When an antiparallel bilayer of SnS2 on H-MoTe2 in AbA BaC stacking (sites lettered from the bottom, anions in capitals, strained to a common lattice) is calculated with r²SCAN+rVV10 (remark: not checked against measurements), the valence-band maximum (VBM) at K vs. vacuum above the slab is -5.272 eV, the fraction of the VBM probability density in layer 1 from the bottom is 100 %, the fraction of the VBM probability density in layer 2 from the bottom is 0.00 %, the CB edge position (M point) vs. top vacuum level is -5.076 eV, the contribution of layer 1 from the bottom to the conduction band minimum is 6 % and the contribution of layer 2 from the bottom to the conduction band minimum is 94 %.